First-principles data

DFT (r2SCAN) run on CuNi3Sn2Sb (010) [#8], slab thickness = 8.0 Å finished: specific surface energy = 1.33 J/m2
vdW-DF3-opt1 run on CsSnBi (10-10) [#186], slab thickness = 7.9 Å (remark: doubtful: it includes the strain energy of another functional's geometry) finished: specific surface energy = 0.49 J/m2
DFT (PBEsol) run on Sc6Sn2O (0001) [#164], slab thickness = 20.4 Å finished: specific surface energy = 1.37 J/m2
PBEsol+SOC run on NpAs [Fm-3m], (001) surface, 14.3 Å film finished: specific surface energy = 1.07 J/m2
PET-OMAD-S (machine-learned potential) run on SrO [P63/mmc], (10-11) surface, 9.0 Å film finished: specific surface energy = 1.02 J/m2
DFT (PBEsol) run on LiC2HO2 (010) [#2], slab thickness = 4.7 Å finished: specific surface energy = 0.29 J/m2
hybrid DFT (HSE06) run on GaS (gallium(II) sulfide) [#58], (010) surface, slab thickness = 9.3 Å (remark: doubtful: it includes the strain energy of another functional's geometry) finished: specific surface energy = 1.18 J/m2
hybrid DFT (HSE06) run on In3Sn (111) [#221], slab thickness = 8.1 Å (remark: doubtful: it includes the strain energy of another functional's geometry) finished: specific surface energy = 0.31 J/m2
PET-OMAD-S (machine-learned potential) run on Sc3Cu (010) [#71], slab thickness = 4.8 Å finished: specific surface energy = 1.05 J/m2
HISS run on BaMgO2 [P4/nmm], (100) surface, 5.9 Å film (remark: doubtful: it includes the strain energy of another functional's geometry) finished: specific surface energy = 1.06 J/m2
r2SCAN+rVV10 run on CoVS3 [P21/m], (100) surface, 11.6 Å film finished: specific surface energy = 1.15 J/m2
PET-OMat-S (machine-learned potential) run on Ru4Rh3 [P63/m], (0001) surface, 8.5 Å film finished: specific surface energy = 2.40 J/m2
DFT (PBEsol) run on ScAgZn2 (110) [#225], slab thickness = 13.5 Å finished: specific surface energy = 1.37 J/m2
DFT (PBEsol) run on CaMg4Au2 (001) [#136], slab thickness = 6.7 Å finished: specific surface energy = 0.96 J/m2
DFT (PBEsol) run on Ru2CoAl3 (100) [#129], slab thickness = 10.4 Å finished: specific surface energy = 2.54 J/m2
DFT (r2SCAN) run on TaPt (001) [#51], slab thickness = 14.9 Å finished: specific surface energy = 2.45 J/m2
PET-OMat-S (machine-learned potential) run on MgNd2Ni2 (100) [#127], slab thickness = 3.7 Å finished: specific surface energy = 1.00 J/m2
DFT (PBEsol) run on Co3Ga4 (0001) [#166], slab thickness = 6.4 Å finished: specific surface energy = 1.58 J/m2
r2SCAN+D3(BJ) run on KGeF2Cl (010) [#11], slab thickness = 8.8 Å finished: specific surface energy = 0.24 J/m2
MACE-MPA-0 (machine-learned potential) run on CaMnNiP2 [I-4m2], (100) surface, 3.8 Å film finished: specific surface energy = 1.24 J/m2
hybrid DFT (HSE06) run on LaRuSn3 (100) [#107], slab thickness = 9.5 Å (remark: doubtful: it includes the strain energy of another functional's geometry) finished: specific surface energy = 1.00 J/m2
PET-OMAD-S (machine-learned potential) run on In4Sn [P4/nbm], (101) surface, 9.2 Å film finished: specific surface energy = 0.44 J/m2
MS-B86bl run on Bi2Sb2Te3 (11-20) [#166], slab thickness = 6.6 Å (remark: doubtful: it includes the strain energy of another functional's geometry) finished: specific surface energy = 0.30 J/m2
optB88-vdW run on Cs2CeCl6 (cesium hexachlorocerate(IV)) [#225], (111) surface, slab thickness = 18.3 Å finished: specific surface energy = 0.18 J/m2
DFT (PBEsol) run on TaPt2 [Immm], (110) surface, 11.4 Å film finished: specific surface energy = 2.19 J/m2
DFT (PBEsol) run on La4AgZn2Al (10-10) [#166], slab thickness = 4.6 Å finished: specific surface energy = 1.02 J/m2
r2SCAN+rVV10 run on Ta2NiGe [P21/m], (010) surface, 5.4 Å film finished: specific surface energy = 2.83 J/m2
DFT (PBEsol) run on AgSnBi (100) [#107], slab thickness = 6.7 Å finished: specific surface energy = 0.51 J/m2
DFT (PBEsol) run on Mo2Si3C5 (010) [#44], slab thickness = 22.9 Å finished: specific surface energy = 1.56 J/m2
DFT (r2SCAN) run on orthorhombic cobalt diselenide (010) [#58], slab thickness = 8.6 Å finished: specific surface energy = 0.45 J/m2
DFT (r2SCAN) run on SrMg2PtIn (100) [#107], slab thickness = 8.7 Å finished: specific surface energy = 0.84 J/m2
r2SCAN+SOC run on Zr3Ti3SiAs2 [P-62m], (10-10) surface, 17.9 Å film (remark: doubtful: it includes the strain energy of another functional's geometry) finished: specific surface energy = 1.96 J/m2